Simulation summary

Bi6SiTe10 [R-3m] by r²SCAN+rVV10 (remark: has imaginary modes) => highest longitudinal-optic mode frequency at the Brillouin zone centre 223 1/cm
hexagonal Hf₂GeN [P6₃/mmc] by DFT (r2SCAN) => hyperbolic window width 0.00 eV
LaN (100) (Fm-3m)/AlInAs₂ (001) (P-4m2) [zincblende (100)] by r²SCAN+rVV10 with HSE06 band edges (remark: this method missed its lab check) => barrier height for holes going from LaN to AlInAs₂ -0.50 eV, barrier height for electrons going from AlInAs₂ to LaN -1.29 eV
tetragonal BaSr₂GaO₄F [I4/mcm], Cl replacing O (ClO), growth conditions giving the lowest defect formation energy by r²SCAN with HSE06 band edges => E_form at the VBM (q = +1) -1.32 eV
AgCuSb2Se4 [C2] by r²SCAN+rVV10 => Ag RMS displacement per axis at 298 K 0.170 Å, Cu RMS displacement per axis at 298 K 0.145 Å, Sb RMS displacement per axis at 298 K 0.125 Å, Se RMS displacement per axis at 298 K 0.123 Å
monoclinic CsAu(N₃)₄ [C2/c] by DFT (r2SCAN) => unsigned quadrupole coupling constant (QCC) of Au 220 MHz, highest Au NQR frequency 110 MHz
ZnSnP14 [Pnma] by r²SCAN+SOC (remark: The undoped crystal's own electrons and holes change the coefficient by 10 μV/K or more up to 10¹⁸ per cm³ at 900 K, and the second set's often at heavier doping and lower temperature too. Those values hang on the gap, and on giving electrons and holes the same relaxation time. r2SCAN usually makes a gap too narrow. In the DFT code and without spin-orbit coupling, HSE06 gives these bands a gap of 1.88 eV) => intrinsic charge-carrier density (n_i, 600 K) 3.1e+14 cm⁻³
monoclinic gallium vanadium telluride GaV₂Te₄ [C2/m] by DFT (r2SCAN) => velocity of the slowest spin waves 5.4 km s⁻¹
monoclinic lanthanum mercury sulfide La₂HgS₄ [C2/m] by r²SCAN+rVV10 => electric field gradient V_zz at Hg -68.6 ×10²¹ V/m², asymmetry parameter η of the Hg EFG tensor 0.00, unsigned quadrupole coupling constant (QCC) of Hg 642 MHz, highest Hg NQR frequency 321 MHz
tetragonal Y-Ga-Sn compound Y₅Ga₂Sn [I4/mcm] by DFT (r2SCAN) => interstitial electron count per f.u. 0.19
Ta2Ru3Sn [Pmmm] by DFT (r2SCAN) => DOS at the Fermi level 0.65 per eV per atom
tetragonal hafnium iridium boride Hf₂IrB₂ [P4/mbm] by DFT (r2SCAN) => electric field gradient V_zz at Hf 5.48 ×10²¹ V/m², asymmetry parameter η of the Hf EFG tensor 0.95, unsigned quadrupole coupling constant (QCC) of Hf 447 MHz, highest Hf NQR frequency 86.4 MHz, electric field gradient V_zz at Ir 8.76 ×10²¹ V/m², asymmetry parameter η of the Ir EFG tensor 0.00
orthorhombic iron gold oxide Fe₃AuO [Cmcm] by r²SCAN+SOC => magnetocrystalline anisotropy coefficient 0.57 MJ/m³, E_MAE 0.074 meV per magnetic atom, anisotropy field 0.79 T, magnetic hardness parameter √(K/(μ₀M_s²)) 0.47, upper bound on (BH)_max 635 kJ/m³
cubic sodium gold hafnium telluride NaAu₃HfTe₄ [P-43m] by r²SCAN+rVV10 => electric field gradient V_zz at Au -9.15 ×10²¹ V/m², asymmetry parameter η of the Au EFG tensor 0.00, unsigned quadrupole coupling constant (QCC) of Au 121 MHz, highest Au NQR frequency 60.5 MHz
zircon-type ytterbium(III) phosphate by hybrid DFT (HSE06) (remark: in its own antiferromagnetic order) => magnetic moment per atom 0.00 μB per atom
Y3ScO6 [Cmc21], O vacancy, site 8b at 0.16 0.01 0.27 by DD-RSH-CAM => double acceptor level (-/2-) below E_c 0.28 eV